Crystal, Symmetry, Case, Method, Remark, Isotropic ²⁹Si hyperfine coupling a [MHz], Axial ²⁹Si hyperfine coupling b (A∥ = a + 2b) [MHz]
zinc-blende Si0.5Ge0.5, F-43m, "vanadium interstitial, an ordered alloy, charge 0, spin 1/2, about C3v symmetry, nucleus: Si with 4 Ge at 2.39 to 2.48 Å and 1 V at 2.43 Å, 2.43 Å from the atom with the most spin, mean of 3 alike", PBEsol on HSE06 geometries, the ground state is unsure; the isotropic part lacks core polarization, 22.4, 0.17
4H-silicon carbide, P6_3mc, "vanadium dopant on a silicon site adjacent to a fluorine interstitial, 4H polytype, charge +1, spin 1/2, on the quasi-cubic site of Si, about C1 symmetry, nucleus: Si with 4 C at 1.87 to 1.89 Å, 3.22 Å from the atom with the most spin", r2SCAN on HSE06 geometries, the isotropic part lacks core polarization, -9.70, -0.48
alpha-quartz silica, P3_221, "hafnium dopant on a silicon site adjacent to a tin dopant on a silicon site, charge +1, spin 1/2, about C1 symmetry, nucleus: Si with 4 O at 1.60 to 1.62 Å, 4.67 Å from the atom with the most spin", PBEsol on HSE06 geometries, the isotropic part lacks core polarization, 0.97, -0.10
Si (silicon), -, "substitutional gold impurity adjacent to a lithium interstitial, charge -1, spin 1/2, about C1 symmetry, nucleus: Si with 4 Si at 2.35 to 2.37 Å, 5.88 Å from the atom with the most spin", HSE, the isotropic part lacks core polarization, -22.6, -3.56
ZrSiO4, I41/amd, "Al on Si's site, charge +1, spin 1, about C2 symmetry, nucleus: Si with 4 O at 1.62 to 1.63 Å, 3.28 Å from the atom with the most spin, mean of 2 alike", r2SCAN on HSE06 geometries, "a lower, rearranged state exists; the isotropic part lacks core polarization", 3.07, -0.16
sinoite (disilicon dinitride oxide), -, "manganese dopant on a silicon site, charge -2, spin 5/2, about C1 symmetry, nucleus: Si with 3 N at 1.64 to 1.75 Å and 1 O at 1.65 Å, 3.01 Å from the atom with the most spin, mean of 2 alike", DD-PBE0 on HSE06 geometries, the isotropic part lacks core polarization, -2.73, -0.51